First-principles data

When Ag2LiScCl6 [Fm-3m] is calculated with PET-OMat-S (machine-learned potential) (remark: without LO-TO splitting), the maximum zone-center phonon frequency (no LO-TO splitting) is 320 1/cm. We ran PBEsol on indium gallium phosphide (In$_3$GaP$_4$) [Pmm2] ((001) in-plane biaxial strain of +3%) and found that its m$_e$* is 0.05 m_e.